Calculated properties

At the RPBE level, Ta migration along the Σ9 (221)[1-10] symmetrical tilt grain boundary in fcc Cu (remark: the same calculation in r2SCAN missed its lab check) shows an energy barrier for migration along [1-10] of the pair formed by Ta on a Cu site and a Cu vacancy of 0.96 eV and an energy barrier for migration along [11-4] of the pair formed by Ta on a Cu site and a Cu vacancy of 1.01 eV.